Computed values

(2×1)-reconstructed Si0.5Ge0.5(100) with each dimer atom capped by a single H, surface Ge atom (bonded to 2 Ge; 0.4 Å above the adsorbate-free surface's top heavy atom) beside intact adsorbed CH2, surface concentration Γ = 0.82 nm⁻² / r2SCAN ΔSCF on r2SCAN+rVV10 geometries (remark: one random arrangement of the alloy; partly dissociated, with a bond stretched by over 18%; a 3p hole stands in for the 3d one; at best metastable, as a reacted form is lower; a bond of the surface opens) / initial-state part of the Ge 3d5/2 shift (relative to the substrate's own line) 0.13 eV / final-state (screening) part of the Ge 3d5/2 shift (relative to the substrate's own line) -0.02 eV
TiN(100), clean surface, band of the C-H stretch of CH3 bonded to Si (2 modes per cell) at the reacting site after the step SiMe3Cl → SiMe3* + Cl*, 1.2 nm² per periodic cell / DFT-PBEsol (remark: the product may have lower forms) / mean length of the stretching bonds 1.108 Å
glassy SnO2, reaction Sn-O + H2O → Sn-OH + H-O of one molecule with one Sn-O bond, a single 1.97 Å bond, picked for its low product energy, between the attacked Sn (bound to 5 O) and the leaving O (bound to 2 Sn, bond angle 142°) / r2SCAN+rVV10 (remark: a learned potential made the glass; other bonds change too) / zero-point correction to the energy of the molecule beside the bond before it reacts (relative to the free gas and the empty glass) 0.11 eV
Al(CH3CH(CH2)CH3)(CH2CHCH2)* on Al-terminated Ni2Al3(10-11) / rev-vdW-DF2 / shortest bond from adsorbate Al to surface Al 2.60 Å / shortest bond from adsorbate C to surface Al 2.04 Å / longest Al-C bond length within the adsorbate 2.28 Å / longest C-C bond length within the adsorbate 1.55 Å
reaction chd* → cyclo[CH2CHCHCHCHCH]* + H* on Mo(110) precovered with 8.0 Cl per nm², 1.12 nm² cell, chd: 1,3-cyclohexadiene / rev-vdW-DF2 (remark: this method missed its lab check on clean surfaces' barriers; the barrier may be too low, as DFT didn't follow the whole path) / activation barrier from the adsorbed reactant 1.22 eV / energy of the transition state relative to the gas-phase reactant 0.83 eV
GaAlAs2 (P-4m2) with Si on 3.12% of the Ga sites (3.4×10²⁰ cm⁻³), ordered alloy, periodic array of neutral dopants, at the undoped r2SCAN lattice, no spin-orbit coupling / TASK on r2SCAN geometries (remark: the same calculation in HSE06 missed its lab check; the band is ill-defined at some k-points; the sampled k-points may miss some valleys) / Fermi level above the valence band edge 2.284 eV / optical effective mass of the electrons 0.287 m_e / unscreened plasma energy 1.28 eV
an N dangling bond (backed by two Si) near the interface of Si3N4 on the polar faces of GaN, 5.4 Å into the amorphous Si3N4 from interface 1, the Ga face, (0001), of GaN against Si3N4 / hybrid DFT (HSE06) (remark: one site in one model; this method missed its lab check) / transition level above valence band of GaN (+1/0) 1.60 eV / transition level above valence band of GaN (0/-1) 1.80 eV
second transition state in the aqueous cleavage of the Si-C bond of SiF3-CH2SiH3 (a cluster model of SiC or SiCO) by H3PO4, 3 further explicit waters, etchant at 1 mol/L, associative path; at this point: Si-C breaks and H transfer / B3LYP-D4/C-PCM / Si-C distance (bond to the leaving group) 2.038 Å / magnitude of the imaginary frequency 1223 cm-1
homogeneous gas reaction B(CH3)3 + SiHCl → CH3B(CH3)SiHClCH3 (bond insertion) / CCSD(T)//ωB97X-D3(BJ) / reaction enthalpy at 298 K -168.7 kJ/mol
amorphous phase of InGaZnO4 (3 K/ps quench), Zn atom (bonded to 5 O; 3.16 Å from the defect) at interstitial H (charge +1; as a hydroxyl; nearest metals Ga at 2.4 Å, Zn at 2.5 Å, In at 2.6 Å, In at 3.1 Å and Zn at 3.1 Å) / DFT (r2SCAN) (remark: such values missed their lab check; a learned potential made the glass) / quadrupole coupling C_Q of ⁶⁷Zn -32.7 MHz / field-gradient asymmetry η 0.78
interstitial-type Ga defect near the boundary of non-crystalline HfO2 on non-crystalline InGaZn4O7, amorphous HfO2 layer, 0.1 Å away from interface 2, bonded to 5 oxygen atom(s) when the charge is +3 and 5 when it is +1 / hybrid DFT (HSE06) (remark: one site in one model; one charge is only metastable; this method missed its lab check) / transition level above valence band of amorphous InGaZn4O7 (+3/+2) 4.12 eV / transition level below conduction band of amorphous InGaZn4O7 (+3/+2) -1.65 eV / transition level above valence band of amorphous HfO2 (+3/+2) 4.14 eV / transition level below conduction band of amorphous HfO2 (+3/+2) 1.42 eV / transition level above valence band of amorphous InGaZn4O7 (+3/+1) 3.12 eV / transition level below conduction band of amorphous InGaZn4O7 (+3/+1) -0.64 eV
hydroxylated monoclinic HfO2(-111) with 2.3 terminal and 2.3 bridging OH/nm², reaction O-Si(OEt)3* + H2O → O-Si(OH)(OEt)2* + EtOH (co-reactant's ligand exchange; following O-H* + Si(OEt)4 → O-Si(OEt)3* + EtOH; the grafted Si is bonded to two O of the surface), in-plane supercell area 1.31 nm² / r2SCAN+rVV10 (remark: other bonds change too) / zero-point correction to the reaction energy (from the separated reactants to the separated products) 0.05 eV
Si(100)-(2×1) passivated with one Cl per dimer atom (two per dimer), etch step (*Si)2SiCl2 + F(g) → (*Si)SiCl2F + *Si• (F• breaking the Si-Si back bond; once the site has reacted with 1 Cl2), 1.18 nm² slab cell / HSE06-D3(BJ)//r2SCAN+rVV10 with a ωB97M-V cluster correction (remark: not checked against measurements; includes the strain of a crowded layer; the path was followed in a higher electronic state) / reaction energy (from the separated reactants to the product) -4.79 eV
bilayer of PtSSe (S-Pt-Se from the bottom) on GaS midway between AbbA BcA and AbbA CaB stacking, stacking sequence read from the bottom up, capital letters denote anions, lattice-matched by strain / rev-vdW-DF2 (remark: not checked against measurements) / electrostatic potential step (vacuum above minus below) 540.2 mV
the reaction SiH2I2* → SiH2I* + I* on Ru/Si-terminated CsCl-type RuSi(110) precovered with 7.2 Cl per nm², 0.97 nm² cell / r2SCAN+rVV10//rev-vdW-DF2 (remark: not checked against measurements; the layer rearranges into a higher form than its reference, and a lower one may exist; an adsorbed state may be short-lived; the surface itself rearranges) / reaction energy (each species adsorbed separately) -0.47 eV
α-cristobalite SiO2(101) with 4.9 single silanols per nm², reaction O-SiH3* + AcOH → O-SiH2(OAc)* + H2 (co-reactant's ligand exchange; following O-H* + SiH3(NiPr2) → O-SiH3* + HNiPr2; the grafted Si is bonded to one O of the surface), 1.63 nm² cell / r2SCAN+rVV10 (remark: this method missed its lab check on barriers) / activation barrier (from the adsorbed state) 1.02 eV / transition-state energy (relative to the separated reactants) 0.15 eV / reverse barrier (from the adsorbed products) 1.35 eV
a shorted capacitor of wurtzite GaN (0001) between NbO2-ended SrNbO3(001) electrodes, 8 cation planes thick, cubic perovskite SrNbO3 strained to fit the film, single domain / RPBE on r2SCAN+rVV10 geometries (remark: the same calculation in HSE06 missed its lab check; an interface reacted; sensitive to the k-mesh; in GaN, electron barriers came out too high and hole barriers too low) / electron barrier (interface that the polarization points away from) 0.60 eV / electron barrier (interface that the polarization points toward) 0.78 eV / hole barrier (interface that the polarization points away from) 1.42 eV / hole barrier (interface that the polarization points toward) 1.23 eV
bare Ni(111) surface, ordered monolayer of the thiol C12H10S (R-SH → RS* + ½ H2, R = biphenyl-4-yl), surface density 3.85 molecules per nm², 2 in each cell / r2SCAN+rVV10 on rev-vdW-DF2 geometries (remark: not checked against measurements) / reaction energy per molecule (from the uncoated surface and the gas, negative if favourable) -2.50 eV / work function of the uncoated surface 5.00 eV
the gas-phase protolysis SnCl2 + (CH3)2NNH2 → Sn(CH3N(CH3)NH)Cl + HCl / ωB97X-D3(BJ) / reaction entropy at 298 K and 1 bar -29.4 J/(mol K) / zero-point contribution to the reaction enthalpy -13.7 kJ/mol
Ru(tmm) adsorbed on Al/Ru-terminated RuAl(110), tmm: trimethylenemethane / optB88-vdW//rev-vdW-DF2 (remark: the same calculation in rev-vdW-DF2 missed its lab check) / formation energy (against Ru(s), CH4(g) and H2(g)) 3.92 eV
ZrB2 (space group P6/mmm), Cl migration by the interstitial mechanism, in the fastest direction, along [001], under 1 bar each of HCl and H2, as if the solution stayed dilute and no compound formed / r2SCAN+rVV10 + harmonic transition-state theory on rescaled r2SCAN geometries and vibrations (remark: not checked against measurements) / log10 of the permeability in atoms/(m s) (100 °C) -158.5 / log10 of the permeability in atoms/(m s) (400 °C) -80.2 / log10 of the permeability in atoms/(m s) (800 °C) -43.9
Ag at the Σ9 (114)[1-10] symmetric tilt boundary in face-centred cubic Cu, on Cu sites, solute coverage 3.69 atoms/nm² / DFT (r2SCAN) (remark: a lower structure may exist) / shortest Ag-Ag distance 2.53 Å / shortest Ag-Cu distance 2.66 Å / Bader charge of the Ag solute -0.05 e / expansion normal to the boundary, relative to the clean one 0.18 Å
the reaction Ti(cyclo[CCHCHCHCH])(Cp)* → Ti(Cp)* + cyclo[CCHCHCHCH]* on Si/Ti-terminated C54-TiSi2(131) (axes a < b < c) / harmonic transition-state theory on rev-vdW-DF2 (remark: this method missed its lab check on barriers; the saddle has no imaginary mode on a rigid slab) / log10 of the backward rate constant in s⁻¹ (300 °C, per site at unit coverages) 7.4
H3O⁺-assisted cleavage of the Si–N bond of Si(NHSiH3)2(OH)-NHSiH3 (a Si3N4 model cluster) by H3PO4 in water, reactants plus 3 explicit H2O, preformed etchant complex conc. 1 M, associative mechanism / r2SCAN-D4/SMD//B3LYP-D4 (remark: this method missed its lab check) / Gibbs energy of the third transition state relative to the separated reactants (Si-N breaks, 25 °C) 13.1 kJ/mol / Gibbs energy of the product complex relative to the separated reactants (25 °C) -31.6 kJ/mol
α-Al2O3 (space group No. 167), Hf replacing Al adjacent to an O self-interstitial, lowest-energy configuration for each charge state / hybrid DFT (HSE06) (remark: not checked against measurements) / relaxation volume (charge -1, Fermi level at the valence band top) 18.3 Å³ / relaxation volume (charge -1, Fermi level at the conduction band bottom) 10.0 Å³ / slope of the formation energy with tensile biaxial strain in the (001) plane (charge -1, Fermi level at the valence band top) -565 meV/% / slope of the formation energy with tensile strain under uniaxial stress along [100] (charge -1, Fermi level at the valence band top, minimum over orientations) -250 meV/% / slope of the formation energy with tensile strain under uniaxial stress along [100] (charge -1, Fermi level at the valence band top, maximum over orientations) -165 meV/%
zinc-blende CdTe (space group No. 216), Cd vacancy, total magnetic moment 0 μB for q = 0 and 1 μB for q = -1 / hybrid DFT (HSE06) (remark: one charge is never the lowest (negative U)) / transition level above valence band (0/-1) 0.65 eV / transition level below conduction band (0/-1) 0.87 eV
aqueous conversion of [Mn(C3H3O4)(H2O)4]⁺ (octahedral, sextet, ligand bound by 2 carboxyl O, protonated at carboxyl O) to [Mn(C3H3O4)(H2O)5]⁺ (octahedral, sextet, ligand bound by 1 carboxyl O, protonated at carboxyl O), balanced by liquid water; ligand, in any protonation state: malonate / r2SCAN-D4/SMD//B3LYP-D4 with no outer waters (remark: not checked against measurements) / standard Gibbs energy change at 25 °C 0.1 kJ/mol
SiH2Cl2 adsorbate on an InP(100)-(2×2) slab ending in P dimers that each hold one H atom, coverage 0.72 per nm², reacted: split into SiH2Cl (on P) and Cl (on In), 1 Si-Cl bond opened / rev-vdW-DF2//r2SCAN+rVV10 (remark: not checked against measurements; other products may be lower) / reactive adsorption energy from the gas (negative if exothermic) -0.58 eV
decomposition of chemisorbed or physisorbed SiFI to surface-bound SiF and I on Si/Ti-terminated Ti5Si3(0001) / r2SCAN+rVV10//rev-vdW-DF2 (remark: not checked against measurements; run without spin, with rev-vdW-DF2's change with spin added; the program warned about an electronic state) / reaction energy (each species adsorbed separately) -0.97 eV
InMe3 adsorbed on bare anatase TiO2(001), coverage 0.78 per nm², reacted: split into InCH3 (on O) and 2 × CH3 (on Ti), 2 In-C bonds opened / ωB97M-V//r2SCAN+rVV10 (remark: not checked against measurements; the real surface's reconstruction is left out; the surface is metastable, as it has a lower form; other products may be lower) / reactive adsorption energy from the gas (negative if exothermic) -2.72 eV
Pt on Mo's site in free-standing monolayer 2H-MoS2 / r2SCAN+rVV10 (remark: such values missed their lab check) / transition level above valence band (+1/0) 0.33 eV
(0001) surface of β-Si3N4 bearing 6.0 NH2 and 6.0 NH per square nanometer, band of the N-H stretch of weakly hydrogen-bonded NH bonded to two Si (2 modes per cell) at the reacting site before the step Ru(dmbd)(CO)3 → Ru(dmbd)(CO)2* + CO (dmbd = 2,3-dimethylbutadiene), 1.5 nm² per periodic cell / DFT-PBEsol (remark: not checked against measurements) / infrared intensity (per cell, field normal to the surface) 37 km/mol